Computed values

Q: What does LDA give for GaB$_{5}$N$_{3}$P$_{3}$ in P3m1 (at 4.5 GPa)?
A: The density of states within about 0.4 eV of the Fermi level is 0.103 states/eV per atom.

Q: What does PBEsol give for Zn$_{3}$GaAlO$_{6}$ in R3m (+1.5% uniaxial strain along [0001])?
A: The hole mass (harmonic mean over directions) is 1.071 m_e, the energy relative to the unstrained cell is 1.722 meV/atom and the uniaxial stress, positive in tension is 3.588 GPa.

Q: What does AM05 give for Cd$_{3}$Zn in Pm-3m (remark: doubtful)?
A: The mean Fermi velocity is 15.16 10⁵ m/s.

Task: estimate the PBEsol result for Ti$_{2}$PdCu in Pmm2.
Answer: density 7.637 g/cm³, mean distance to the nearest neighbour 2.665 Å, lattice constant a 2.703 Å, lattice constant b 4.480 Å, lattice constant c 4.770 Å and mean distance from the Cu site to its 12 nearest neighbours 2.727 Å

Task: estimate the r2SCAN result for NbMoAs$_{2}$ in P-6m2 (+1.2% shear strain between [1-100] and [11-20]).
Answer: density of states within about 0.2 eV of the Fermi level 0.652 states/eV per atom

Task: estimate the LDA result for Ge$_{3}$Hf$_{3}$N$_{8}$ in P-6.
Answer: formation energy -0.94 eV per atom

Task: estimate the PBE+D3(BJ) result for ReMo3S8 in P-6m2.
Answer: formation energy -0.85 eV per atom

Task: estimate the PBE result for GeSiO$_{4}$ in Cmmm (+2% uniaxial strain along [100]).
Answer: volume 9.0 Å³ per atom

Q: What does PBEsol give for paraelectric LiNbO$_{3}$ (+1% uniaxial strain along [1-100]) (remark: doubtful)?
A: The hole mass (harmonic mean over directions) is 1.776 m_e.

Task: estimate the WC result for cubic BAs in F-43m.
Answer: formation energy -0.05 eV per atom

Q: What does LDA give for a 2D sheet of FeCoO$_{4}$ (+4% biaxial strain in its plane)?
A: The magnetic moment is 0.31 μB per atom.

Q: What does PBE give for ZrSn$_{3}$S$_{8}$ in R-3m?
A: The volume is 24.5 Å³ per atom.

Q: What does MACE-MPA-0 (machine-learned potential) give for CdZn$_{3}$O$_{4}$ in Pm?
A: The formation energy is -1.44 eV per atom.

Q: What does SevenNet-0 (machine-learned potential) give for RhCoAl$_{2}$ in Fm-3m?
A: The shear modulus (Hill average) is 43.47 GPa, the Young's modulus (Hill average) is 121.1 GPa, the elastic constant C11 is 211.9 GPa, the elastic constant C12 is 177.1 GPa, the elastic constant C44 is 78.94 GPa and the Poisson's ratio (Hill average) is 0.393.

Task: estimate the PBEsol result for TaRuCN in P3m1.
Answer: density of states within about 0.4 eV of the Fermi level 0.532 states/eV per atom

Task: estimate the PET-OMat-S (machine-learned potential) result for HgZn$_{2}$Sn$_{3}$P$_{6}$ in P-4m2 (+3% biaxial strain in the (001) plane, other dimensions held).
Answer: energy relative to the unstrained cell 17.28 meV/atom and mean in-plane stress, positive in tension 3.573 GPa

Task: estimate the HSE06 result for Sn$_{4}$Ge$_{4}$Te$_{9}$S$_{3}$ in P1.
Answer: calculated band gap 0.82 eV

Q: What does PBEsol give for CdRh$_{2}$O$_{4}$ in Fd-3m (remark: without LO-TO splitting)?
A: The highest zone-center phonon is 605 cm⁻¹.

Task: estimate the PET-MAD-S 1.6 (machine-learned potential) result for ZrN in P6$_{3}$/mmc (on the lattice of NbN) (remark: without LO-TO splitting).
Answer: highest zone-center phonon 708 cm⁻¹

Q: What does PBE give for LiMg$_{6}$GaO$_{8}$ in P4/mmm (remark: doubtful)?
A: The hole mass (harmonic mean over directions) is 1.413 m_e.

Task: estimate the r2SCAN result for InBN$_{2}$ in Cm.
Answer: formation energy -0.03 eV per atom

Q: What does MACE-MPA-0 (machine-learned potential) give for FeIr$_{2}$Ni$_{4}$Ge in P4/mmm?
A: The bulk modulus is 221 GPa.

Task: estimate the PET-OMAD-S (machine-learned potential) result for TiNbGe$_{2}$Si$_{2}$ in F222 (remark: without LO-TO splitting).
Answer: highest zone-center phonon 368 cm⁻¹

Q: What does PBE give for AuIn$_{4}$ in Ccce (+1.5% biaxial strain in the (001) plane)?
A: The lattice constant a is 6.523 Å, the lattice constant b is 12.57 Å, the lattice constant c is 6.437 Å, the density is 8.255 g/cm³, the mean distance to the nearest neighbour is 2.906 Å and the shortest distance from Au to its first shell of neighbours is 2.906 Å.